Calculations on Ir3Ag [P4/mmm] with PET-OMAD-S (machine-learned potential) yield an energy of formation of 0.18 eV per atom.
With PET-OMAD-S (machine-learned potential), we obtain for Mg3PbSe4 [Pm-3m] an energy of formation of -0.98 eV per atom.